Simulation summary

Task: estimate the r²SCAN+SOC result for W4NbC5 [#38].
Answer: density of states within about 0.2 eV of the Fermi level 0.320 states/eV per atom

Task: estimate the HSE06 result for Lu4S4TeSe [#12].
Answer: lattice constant a 6.636 Å, lattice constant b 12.85 Å, lattice constant c 6.636 Å, density 6.293 g/cm³, mean distance to the nearest neighbour 2.706 Å and β of the conventional cell 105.2 °

Q: What does PBEsol give for BaCuAl3 [#107]?
A: The bulk modulus is 62 GPa.

Task: estimate the PBEsol result for Hf2Al [#194].
Answer: calculated band gap 0.0 eV

Q: What does PET-OMat-S (machine-learned potential) give for MgRhCuSn [F-43m] (remark: without LO-TO splitting)?
A: The highest zone-center phonon is 253 cm⁻¹.

Task: estimate the LDA result for antiperovskite Ca3SnO [#221] (+2.25% biaxial strain parallel to (110), zero out-of-plane strain) (remark: without LO-TO splitting).
Answer: highest zone-center phonon 305 cm⁻¹

Q: What does MS0 give for ZnPd2Cu [#225]?
A: The formation energy is -0.4 eV per atom.

Task: estimate the PBEsol result for MgCdCu4O6 [Pmm2].
Answer: bulk modulus 91 GPa

Q: What does DD-r²SCANH give for NaCuC2 [#123] (+0.5% uniaxial deformation along [100])?
A: The calculated band gap is 2.6 eV.

Q: What does LDA give for YScGe2O7 [#5] (remark: doubtful)?
A: The hole mass (harmonic mean over directions) is 2.037 m_e.

Q: What does PET-OMAD-S (machine-learned potential) give for K4ZnBiSb [#160]?
A: The formation energy is -0.4 eV per atom.

Task: estimate the PBEsol result for Ti2CuAl3 [R-3m] (+2.25% biaxial strain in the (11-20) plane, other dimensions held).
Answer: magnetic moment 0.1 μB per atom